{"formula": "one adsorbed Rh atom at a B-type step (triangular microfacet) of Rh(111) with an alternating Rh–Mn step edge", "xc": "r²SCAN+rVV10", "remark": "this method missed its lab check on barriers; the adatom is metastable, as it's lower once it enters or rearranges the surface; the added element's arrangement is assumed", "upper-terrace diffusion barrier (hopping) [eV]": 0.209, "ledge diffusion barrier, hopping at the foot of the step [eV]": 0.612, "step-edge crossing barrier for a downward hop, referenced to the adatom at the upper edge [eV]": 1.010, "step-edge (Ehrlich–Schwoebel) barrier for interlayer hopping, descent saddle minus terrace saddle [eV]": 0.761, "step-down diffusion barrier via atomic exchange, relative to the upper-edge site [eV]": 0.040, "ES barrier for descent by exchange, E_saddle(step) − E_saddle(terrace) [eV]": -0.208}
{"formula": "Ru monomer at a triangular-microfacet B step of Ru(0001) with every third edge atom replaced by Cu", "xc": "r²SCAN+rVV10", "remark": "this method missed its lab check on barriers; the program warned about an electronic state; functionals disagree on its spin; the slab's magnetism may be an artefact; the added element's arrangement is assumed", "upper-terrace diffusion barrier (hopping) [eV]": 0.603, "ledge diffusion barrier, hopping at the foot of the step [eV]": 0.806, "step-edge crossing barrier for a downward hop, referenced to the adatom at the upper edge [eV]": 0.791, "step-edge (Ehrlich–Schwoebel) barrier for interlayer hopping, descent saddle minus terrace saddle [eV]": 0.398, "step-down diffusion barrier via atomic exchange, relative to the upper-edge site [eV]": 0.244, "ES barrier for descent by exchange, E_saddle(step) − E_saddle(terrace) [eV]": -0.149}
{"formula": "Au monomer at a B step, the kind with triangular microfacets, on Au(111)", "xc": "RPBE", "remark": "the same calculation in r2SCAN+rVV10 missed its lab check on barriers", "upper-terrace diffusion barrier (hopping) [eV]": 0.097, "ledge diffusion barrier, hopping at the foot of the step [eV]": 0.258, "step-edge crossing barrier for a downward hop, referenced to the adatom at the upper edge [eV]": 0.214, "step-edge (Ehrlich–Schwoebel) barrier for interlayer hopping, descent saddle minus terrace saddle [eV]": -0.074, "step-down diffusion barrier via atomic exchange, relative to the upper-edge site [eV]": 0.357, "ES barrier for descent by exchange, E_saddle(step) − E_saddle(terrace) [eV]": 0.069}
{"formula": "Co monomer at an A step (square microfacet) on Al(111)", "xc": "RPBE", "remark": "the same calculation in r2SCAN+rVV10 missed its lab check on barriers; the adatom is metastable, as it's lower once it enters or rearranges the surface", "upper-terrace diffusion barrier (hopping) [eV]": 0.182, "ledge diffusion barrier, hopping at the foot of the step [eV]": 0.846, "step-edge crossing barrier for a downward hop, referenced to the adatom at the upper edge [eV]": 0.805, "step-edge (Ehrlich–Schwoebel) barrier for interlayer hopping, descent saddle minus terrace saddle [eV]": 0.623, "step-down diffusion barrier via atomic exchange, relative to the upper-edge site [eV]": 0.209, "ES barrier for descent by exchange, E_saddle(step) − E_saddle(terrace) [eV]": 0.027}
{"formula": "lone copper adatom at an A step on Cu(111) whose edge has tantalum in every second site", "xc": "DFT (PBEsol)", "remark": "the same calculation in r2SCAN+rVV10 missed its lab check on barriers; the added element's arrangement is assumed", "upper-terrace diffusion barrier (hopping) [eV]": 0.065, "ledge diffusion barrier, hopping at the foot of the step [eV]": 0.376, "step-edge crossing barrier for a downward hop, referenced to the adatom at the upper edge [eV]": 0.371, "step-edge (Ehrlich–Schwoebel) barrier for interlayer hopping, descent saddle minus terrace saddle [eV]": -0.011, "step-down diffusion barrier via atomic exchange, relative to the upper-edge site [eV]": 0.079, "ES barrier for descent by exchange, E_saddle(step) − E_saddle(terrace) [eV]": -0.303}
{"formula": "one adsorbed Ir atom at a B-type step (triangular microfacet) of Ir(111) with an alternating Ir–Si step edge", "xc": "RPBE", "remark": "the same calculation in r2SCAN+rVV10 missed its lab check on barriers; the adatom is metastable, as it's lower once it enters or rearranges the surface; the added element's arrangement is assumed", "upper-terrace diffusion barrier (hopping) [eV]": 0.387, "ledge diffusion barrier, hopping at the foot of the step [eV]": 1.275, "step-edge crossing barrier for a downward hop, referenced to the adatom at the upper edge [eV]": 0.563, "step-edge (Ehrlich–Schwoebel) barrier for interlayer hopping, descent saddle minus terrace saddle [eV]": -0.674, "step-down diffusion barrier via atomic exchange, relative to the upper-edge site [eV]": 0.425, "ES barrier for descent by exchange, E_saddle(step) − E_saddle(terrace) [eV]": -0.813}
{"formula": "a single Mo adatom at a close-packed step, with Ru in every second site of its edge, of Mo(110)", "xc": "RPBE", "remark": "the same calculation in r2SCAN+rVV10 missed its lab check on barriers; the added element's arrangement is assumed", "upper-terrace diffusion barrier (hopping) [eV]": 0.703, "ledge diffusion barrier, hopping at the foot of the step [eV]": 0.656, "step-edge crossing barrier for a downward hop, referenced to the adatom at the upper edge [eV]": 1.060, "step-edge (Ehrlich–Schwoebel) barrier for interlayer hopping, descent saddle minus terrace saddle [eV]": 0.819, "step-down diffusion barrier via atomic exchange, relative to the upper-edge site [eV]": 0.533, "ES barrier for descent by exchange, E_saddle(step) − E_saddle(terrace) [eV]": 0.293}
{"formula": "isolated Ru(ads) at step B (triangular microfacet) of Ni(111)", "xc": "RPBE", "remark": "the same calculation in r2SCAN+rVV10 missed its lab check on barriers; the adatom is metastable, as it's lower once it enters or rearranges the surface", "upper-terrace diffusion barrier (hopping) [eV]": 0.082, "ledge diffusion barrier, hopping at the foot of the step [eV]": 0.440, "step-edge crossing barrier for a downward hop, referenced to the adatom at the upper edge [eV]": 0.631, "step-edge (Ehrlich–Schwoebel) barrier for interlayer hopping, descent saddle minus terrace saddle [eV]": 0.704, "step-down diffusion barrier via atomic exchange, relative to the upper-edge site [eV]": 0.002, "ES barrier for descent by exchange, E_saddle(step) − E_saddle(terrace) [eV]": 0.075}